Calculated properties

CaLa3Pt2 [Pmc21, no. 26], (110)-oriented surface, d_slab = 8.6 Å; HSE06 hybrid DFT; calculated band gap: 0.0 eV
BaLaAuTe3 [Cmcm], neutral Te-on-Au antisite, 36-atom cell; r2SCAN+D3(BJ); calculated widest gap in the density of states around EF: 1.222 eV; calculated highest occupied to lowest unoccupied eigenvalue gap: 0.000 eV
Ir2CoZn [P4mm, no. 99], (110)-oriented surface, d_slab = 7.6 Å; BEEF-vdW; net magnetization: 0.5 μB/atom
Cd3Hg5Be2S2Te8 [Pm]; r2SCAN meta-GGA; mean nearest-neighbour (NN) distance of cadmium for a coordination number of 4: 2.733 Å; mean nearest-neighbour (NN) distance of mercury for a coordination number of 4: 2.767 Å
CaPt6B2 [P6/mmm, no. 191], (10-11)-oriented surface, d_slab = 7.2 Å; DFT (PBEsol); WF: 5.1 eV
MgYSc2O [P4/mmm, no. 123], neutral Sc_i center, 30-atom supercell; DFT-LDA; DOS near EF (about ±0.4 eV): 0.835 states/eV per atom
La3Zn2Ga [Cmmm, no. 65]; r2SCAN meta-GGA; cell parameter a: 5.309 Å; b-axis length: 15.98 Å; unit cell dimension c: 3.770 Å; crystallographic density Dx: 6.409 g/cm3; mean distance to the closest neighbouring atom: 3.236 Å; smallest interatomic separation: 3.230 Å
HfNb2C3 [P-3m1, no. 164], W_Nb center, 1/8 substitution; v2-sregTM; DOS near EF (about ±0.4 eV): 0.310 states/eV per atom